At the r2SCAN+rVV10 level, C9H11MnN9O2 (C2/c, No. 15) shows a mean-field transition temperature TMF of 32 K and a Curie–Weiss θ of 32 K.
At the r2SCAN shifted to the HSE06 gap level, Ra2SnO4 (I4/mmm, No. 139) shows an absorption threshold for vertical transitions at α = 1 μm⁻¹ of 4.23 eV, a calculated absorption onset energy minus bandgap of 0.42 eV, an absorption threshold for vertical transitions at α = 10 μm⁻¹ of 4.77 eV, an optical absorption coefficient for vertical transitions at a wavelength of 589 nm of 0.00 per μm and an ideal solar conversion efficiency of a 0.5 micron thick PV cell without phonon-assisted absorption of 0.0 %.